r2SCAN+rVV10 gives Cu9Sc5Se12 (space group Pm) a mean atomic volume of 19 Å^3/atom.